CuSe2O5 [C2/c], (110) surface, ending in O over Se and 2 O, from the bulk band edges | HSE06 hybrid DFT | conduction band minimum below the vacuum level 3.13 eV
BeGeAsP [I212121, no. 24], (001)-oriented surface, terminated by a half-occupied layer of As over BeGe, from the bulk band edges | r2SCAN meta-GGA | conduction band minimum below the vacuum level 4.51 eV